DFT results

formula, space group, case, method, remark, result
gas-phase reaction Zr(NMe2)3(StBu) → Zr(NMe2)3 + StBu, -, -, a collision-limit estimate on PBE0-D3(BJ), not checked against measurements, log10 of the upper-bound first-order rate constant (s⁻¹) in the high-pressure limit at 200 °C -21.4; log10 of the upper-bound first-order rate constant (s⁻¹) in the high-pressure limit at 300 °C -14.2; log10 of the upper-bound first-order rate constant (s⁻¹) in the high-pressure limit at 400 °C -9.1
gas-phase reaction YCp3 + HF → YCp2F + CpH, -, -, transition-state theory on CCSD(T)//PBE0-D3(BJ), not checked against measurements; the reactants first form a complex; the barrier from the reactants' complex may be much higher, log10 of the rate per molecule in s⁻¹ at a co-reactant partial pressure of 100 Pa and 200 °C 5.3; log10 of the rate per molecule in s⁻¹ at a co-reactant partial pressure of 100 Pa and 300 °C 4.9; log10 of the rate per molecule in s⁻¹ at a co-reactant partial pressure of 100 Pa and 400 °C 4.7
"H-covered, 2×2-reconstructed In0.5Ga0.5P(001) surface", -, "reaction Ga(CH3)3(g) + H* → Ga(CH3)2* + CH4(g) (exchange with a surface group; the molecule's C atom bonds to the surface group's H atom, and the rest of the molecule stays on the surface) at a surface P atom, one H per dimer, 1.28 nm² cell", ωB97M-V//r2SCAN+rVV10, not checked against measurements; one random arrangement of the alloy, activation energy from the adsorbed state 1.29 eV; transition-state energy relative to the separated reactants 0.29 eV; ΔE‡_rev (adsorbed products) 1.54 eV; effective energy barrier including the desorption step (largest climb from any state to any later state) 1.29 eV
cristobalite-like germanium diselenide, No. 122, Sn-for-Ge substitution, r2SCAN+rVV10 with HSE06 band edges, -, (2−/0) level relative to the valence band maximum 2.01 eV; (2−/0) level's depth below the conduction band minimum 0.36 eV
hcp rhenium, -, relaxed using the r2SCAN functional, LAK, the lattice has imaginary phonons at 295 K in one or more functionals, "(ρ₀λ)_a, constant mean free path 7.95 ×10⁻¹⁶ Ω m²; ρλ along the c axis at constant λ 4.65 ×10⁻¹⁶ Ω m²; ρ0λ from the directionally averaged conductivity in the constant-mean-free-path approximation 6.43 ×10⁻¹⁶ Ω m²"
"polar orthorhombic (Pca21) Hf0.5Zr0.5O2 with La on 6.25% of the cation sites, Ga on 6.25% of the cation sites and compensating vacancies on 3.12% of the O sites", -, "stress-free, one quasi-random Hf14Zr14La2Ga2O62 cell", DFT (r2SCAN), not checked against measurements, lattice constant a 5.279 Å; unit-cell edge b 5.055 Å; c 5.127 Å
second transition state in the aqueous cleavage of the Si-O bond of SiF2-O in the ring SiF2O(SiH2O)2 (a cluster model of strained SiO2) by F⁻, -, "3 further explicit waters, etchant at 1 mol/L, associative path; at this point: Si-O forms", ωB97M-V/SMD//B3LYP-D4, -, Wiberg index of the scissile Si–O bond to the leaving group 0.60; central Si atomic charge (IAO) 1.98 e; q_IAO(leaving O) -1.01 e; Si-O Wiberg bond order (forming bond) 0.05
surface-bound CH2CHCH2 on the (111) facet of molybdenum, -, slab area 1.2 × 10⁻¹⁴ cm² per cell, rev-vdW-DF2, -, surface work function at 5.8 adsorbates/nm² 3.69 eV; average QTAIM (Bader) charge per adsorbate at 5.8 nm⁻² -0.70 e